First-principles data

## Sr3LaPd4 (space group P4/mmm), Au substituting for Pd (8-fold site), 1 in 16
optPBE-vdW results
density of states within about 0.4 eV of the Fermi energy: 0.403 states/eV per atom

## Cr2B (space group I4/mcm), Fe substituting for Cr, 1 in 16
GGA-PBEsol results
density of states within about 0.4 eV of the Fermi energy: 0.823 states/eV per atom

## kesterite CZTSe, point defect Ni$_{Sn}$, 1 out of 5
PBEsol+DMFT results
largest persistent d-electron local moment in the paramagnet: 0.396 μ_B
largest instantaneous d-shell magnetic moment: 1.016 μ_B

## Ag1 Al1 Zr1 (10-10) surface (space group P-62m), thickness t = 11.7 Å
PET-OMAD-S (machine-learned potential) results
surface energy σ: 1.84 J m-2

## Ta4Pt (space group I4/m), (100) surface, 10.6 Å film
r2SCAN+D3(BJ)+SOC results
surface energy σ: 3.14 J m-2

## VP$_{4}$ (vanadium tetraphosphide) (space group C2/m), (001) surface plane, thickness t = 19.5 Å
r²SCAN results
density of states within about 0.2 eV of the Fermi energy: 0.344 states/eV per atom

## As7 Ge4 Si1 Zn4 (space group C2), large pair separation
GGA-PBEsol results
pairwise interaction energy ΔE$_{int}$ (positive = repulsive): 0.011 eV

## P2 Ru1 Sc6 (space group P31m), point defect Zr$_{Sc}$ (11-fold site), 1 out of 18
GGA-PBEsol results
substitution energy: -0.04 eV

## B2 Ir1 Ni3, (100) thin film, roughly 11 Å in thickness, a {111} face of the cubic parent, outermost iridium substituted with palladium
HSE results
computed VBM–CBM gap: 0.00 eV

## Al1 Ga1 Mg1 O4 (space group Cm)
GGA-PBEsol results
total (electronic + ionic) dielectric constant: 9.6

## Zr2TiTe6, neutral Te vacancy (next to 2 Ti and 1 Zr) in a sheet, 27-atom cell, from the pure elements
r2SCAN+SOC results
remark: doubtful: it includes the strain energy of another functional's geometry
formation energy E$_{f}$: 2.04 eV

## Mo1 Nb1 P3 Ta1 (space group P3m1), point defect W$_{Ta}$, 1 out of 4
SCAN results
remark: doubtful: it includes the strain energy of another functional's geometry
substitution energy: 1.07 eV

## Hf1 Ir3 Sc2 Ti1 (space group Cm)
r²SCAN results
density of states within about 0.4 eV of the Fermi energy: 0.379 states/eV per atom
mixing energy relative to Sc$_{2}$Hf$_{2}$Ir$_{3}$ and Sc$_{2}$Ti$_{2}$Ir$_{3}$ in the R-3m structure: 13.22 meV/atom

## Pt1 S1 Se1 (space group P-3m1), atomically thin sheet, 2-layer-thick film
HSE06+D3(BJ) results
computed minimum direct band gap: 1.685 eV

## PdAu3Sn6 (space group P21/c), (001) surface, 14.4 Å film
BEEF-vdW results
remark: doubtful: the cells may differ in a second way, such as a distortion that only some of them made, so their differences needn't come from the stated change
workfunction: 4.35 eV

## Ta5Nb4Pd (space group P4/mmm)
GGA-PBEsol results
lowest ω$_{opt}$(Γ) (< 0 if imaginary): 39.49 cm^-1

## InGa2TeSe2 (space group Cm)
r2SCAN+D3(BJ) results
E$_{f}$: -0.56 eV/atom

## Fe1 Ta1 Ti2 (space group Ama2)
MACE-MPA-0 (machine-learned potential) results
remark: doubtful: it relaxed to a cell whose proportions differ from the given one's by over 8%
incompressibility: 130 GPa

## Al3 N7 Sc4 (space group Cm), neutral point defect Vac$_{Al}$ (site 1 of 3), 42-atom simulation cell
r²SCAN results
average nearest-neighbor outward relaxation at the defect site: 0.162 Å
maximum host-atom displacement: 0.195 Å

## OsTe$_{2}$ (osmium ditelluride) (space group Pnnm)
HSEsol results
computed minimum direct band gap: 1.573 eV

## La2SnPbO2 (space group P4mm)
rev-vdW-DF2 results
mixing energy relative to LaSnO and LaPbO in the P4/nmm structure: 2.924 meV/atom

## RbAg3Se2 (space group P-3m1)
GGA-PBEsol results
total (electronic + ionic) dielectric constant: 8.1

## Au8 Cu1 Ge2 (010) surface (space group C2/m), thickness t = 10.6 Å
HSE results
workfunction: 4.85 eV

## Ca2 Ir1 Mg3 (10-10) surface (space group P6$_{3}$/mmc), thickness t = 15.3 Å
r²SCAN results
density of states within about 0.2 eV of the Fermi energy: 0.609 states/eV per atom

## ordered InP$_{0.5}$As$_{0.5}$ (11-20) surface (space group P-6m2), thickness t = 7.7 Å
MS-B86bl results
remark: doubtful
density of states within about 0.2 eV of the Fermi energy: 0.401 states/eV per atom

## TlGeVCl6 (space group P312), Cd substituting for Tl, 16.7% Cd
GGA-PBEsol results
net spin magnetic moment per cell: 13 μ_B
largest atomic spin magnetic moment: 1.924 μ_B

## Co3 Cu1 Ni1 (space group Cm)
r²SCAN results
Hill-averaged Poisson ratio: 0.315
longitudinal sound velocity v$_{l}$ (polycrystalline): 5.867 km s⁻¹
v$_{t}$ (polycrystal): 3.048 km s⁻¹
Debye temperature Θ$_{D}$ from the average sound velocity: 458.5 K

## cubic rubidium magnesium chloride
HISS results
computed widest band gap in the vicinity of the Fermi level: 6.580 eV
computed energy gap between occupied and unoccupied states: 6.580 eV

## ordered Mg$_{0.5}$Cd$_{0.25}$Zn$_{0.25}$O (space group Pm), neutral point defect Mg$_{Cd}$ (site 2 of 2), 32-atom supercell, referenced to the pure elements
r²SCAN results
remark: doubtful
formation energy E$_{f}$: -3.53 eV

## Cu3Al4 (space group R-3m), (11-20) surface, 4.2 Å film
r²SCAN results
remark: doubtful
density of states within about 0.2 eV of the Fermi energy: 0.537 states/eV per atom

## Cu4 Se2 Si1 Te4 Ti1 (space group Cm)
PBEsol+DMFT results
largest persistent d-electron local moment in the paramagnet: 0.069 μ_B
largest instantaneous d-shell magnetic moment: 1.552 μ_B
quasiparticle mass renormalization: 1.021

## Ag1 Cu5 (110) surface (space group Amm2), thickness t = 5.5 Å
GGA-PBEsol results
remark: doubtful
density of states within about 0.2 eV of the Fermi energy: 0.329 states/eV per atom